Calculated properties

1. SbSiTe3 [R-3]: r²SCAN+D4 formation energy -0.14 eV/atom
2. PtSiS [Pca21]: r²SCAN+rVV10 formation energy -0.84 eV/atom